Calculated properties

the Wannier-Mott model (on r2SCAN's masses and permittivity) predicts that K$_2$TeSe$_2$ [Immm, #71] has an exciton Bohr radius (Wannier-Mott model) of 10.7 Å and an exciton binding energy in the hydrogenic Wannier model of 0.103 eV.